## tetragonal Au6InAl (#123)
LDA results
DOS near EF (about ±0.2 eV): 0.333 states/eV per atom

## delta′-NbN, +1.12% shear strain between [0001] and [1-100]
r²SCAN results
DOS near EF (about ±0.2 eV): 0.180 states/eV per atom
avg. Fermi velocity vF: 4.544 10⁵ m/s
strain energy per atom: 0.869 meV/atom
τ_shear: 2.338 GPa

## tetragonal Hf6Ga2B (#123)
r²SCAN results
DOS near EF (about ±0.2 eV): 0.629 states/eV per atom

## tetragonal Sr2CuO2Cl2 (#139), +3% uniaxial strain along [110]
SCAN+rVV10 results
DOS near EF (about ±0.2 eV): 0.128 states/eV per atom

## rhombohedral SnNS3 (#148)
vdW-DF-cx results
DOS near EF (about ±0.2 eV): 0.242 states/eV per atom

## trigonal Mg2Y3Sn (#164), on the lattice of Mg2Y3Al
HSE results
DOS near EF (about ±0.2 eV): 0.418 states/eV per atom

## orthorhombic Ni2Co5Cu (#65)
GGA-PBEsol results
DOS near EF (about ±0.2 eV): 1.091 states/eV per atom
spin polarization P close to the Fermi level: -70.98 %
maximum atom-resolved spin moment: 1.633 μB
magneto-crystalline anisotropy energy per atom (positive values indicate an easy axis): 0.041 meV/atom
magnetocrystalline anisotropy energy density (positive for an easy axis): 0.626 MJ/m³
mL (most magnetic element): 0.076 μB

## orthorhombic AlB2N2Sb (#44)
HSE results
remark: doubtful: it relaxed to a cell whose proportions differ from the given one's by over 8%
DOS near EF (about ±0.2 eV): 0.167 states/eV per atom

## Ti2PtAl3 (R-3m)
GGA-PBEsol results
DOS near EF (about ±0.2 eV): 0.957 states/eV per atom

## orthorhombic Ba2PtPdPb4 (#38)
vdW-DF-C09 results
DOS near EF (about ±0.2 eV): 0.398 states/eV per atom

## trigonal Nb4Ta3Mo2 (#164)
LDA results
remark: doubtful
DOS near EF (about ±0.2 eV): 0.955 states/eV per atom

## TiZnPb2 (P4/mmm)
HSE results
DOS near EF (about ±0.2 eV): 0.475 states/eV per atom
shear modulus (VRH average): 19.44 GPa
VRH Young's modulus: 53.35 GPa
single-crystal elastic constant C11: 103.4 GPa
single-crystal elastic constant C12: 38.94 GPa
single-crystal elastic constant C13: 56.78 GPa

## rhombohedral Ga3Al2N4P (#160), +2.4% uniaxial strain along [0001]
r²SCAN results
DOS near EF (about ±0.2 eV): 0.062 states/eV per atom
strain energy per atom: 7.021 meV/atom
uniaxial stress (tension positive): 7.758 GPa

## tetragonal Zr5S4 (#87)
r²SCAN results
DOS near EF (about ±0.2 eV): 0.694 states/eV per atom

## MoPd8 (I4/mmm), +1.5% biaxial strain in the (001) plane, other dimensions held
HSE results
remark: doubtful: the average over energy may be far from the value at the Fermi level itself, and can even change the other way
DOS near EF (about ±0.2 eV): 0.490 states/eV per atom

## L12 NbRu3, -1.2% uniaxial strain along [110]
SCAN results
DOS near EF (about ±0.2 eV): 1.073 states/eV per atom
avg. Fermi velocity vF: 4.874 10⁵ m/s

## ZrTiSe4 (P2/m)
PBEsol+SOC results
DOS near EF (about ±0.2 eV): 0.221 states/eV per atom

## trigonal Ru6PtNi2 (#164), at 1.5 GPa
GGA-PBEsol results
DOS near EF (about ±0.2 eV): 1.258 states/eV per atom

## orthorhombic TaWC2 (#44)
HISS results
DOS near EF (about ±0.2 eV): 0.514 states/eV per atom

## monoclinic HfZr2STe5 (#8)
rev-vdW-DF2 results
DOS near EF (about ±0.2 eV): 0.258 states/eV per atom

## rhombohedral Mo3W3Si2 (#155), +2% biaxial strain in the (0001) plane, other dimensions held
vdW-DF3-opt2 results
DOS near EF (about ±0.2 eV): 0.488 states/eV per atom

## Co3B2 (Imma)
r²SCAN results
DOS near EF (about ±0.2 eV): 0.483 states/eV per atom
spin polarization P close to the Fermi level: -11.22 %
maximum atom-resolved spin moment: 0.581 μB

## U2NiCdSn2 (P-6m2)
SOGGA11 results
DOS near EF (about ±0.2 eV): 1.631 states/eV per atom
maximum atom-resolved spin moment: 0.000 μB

## TaRu4NiAl2 (R-3m)
HSE results
DOS near EF (about ±0.2 eV): 0.307 states/eV per atom

## rhombohedral In2CoNiSn2 (#160), +0.8% biaxial strain in the (11-20) plane
GGA-PBEsol results
DOS near EF (about ±0.2 eV): 0.577 states/eV per atom
strain energy per atom: 1.140 meV/atom
average in-plane stress (tensile positive): 1.266 GPa

## tetragonal Ti3Ru (#123)
HSE results
DOS near EF (about ±0.2 eV): 0.788 states/eV per atom
avg. Fermi velocity vF: 3.905 10⁵ m/s

## rhombohedral Nb3Ti2Mo2 (#166), on the lattice of Nb3W2Mo2
HISS results
DOS near EF (about ±0.2 eV): 0.718 states/eV per atom

## monoclinic NiPtGe2 (#11)
HSE results
DOS near EF (about ±0.2 eV): 0.177 states/eV per atom

## orthorhombic CaLa3Se4 (#65)
GGA-PBEsol results
DOS near EF (about ±0.2 eV): 0.500 states/eV per atom
shear modulus (VRH average): 35.98 GPa
VRH Young's modulus: 92.19 GPa
ν (Hill average): 0.281
longitudinal wave velocity of the polycrystalline aggregate: 4.442 km/s
transverse acoustic velocity vT in polycrystalline form: 2.451 km/s

## MnRu5Si4 (P4/mmm)
HSE results
remark: not the ground state
DOS near EF (about ±0.2 eV): 0.227 states/eV per atom
maximum atom-resolved spin moment: 4.165 μB

## monoclinic NiFe2Se4 (#12), -2.25% biaxial strain in the (001) plane
LDA+SOC results
DOS near EF (about ±0.2 eV): 0.974 states/eV per atom
maximum atom-resolved spin moment: 1.727 μB
max. abs. orbital moment on a single atom: 0.061 μB

## tetragonal AuIn3Bi3 (#107)
HSE results
remark: doubtful
DOS near EF (about ±0.2 eV): 0.445 states/eV per atom